Calculated properties

## PbHfS3 [No. 62], (101) face
r2SCAN meta-GGA results
E_surf: 0.51 J m-2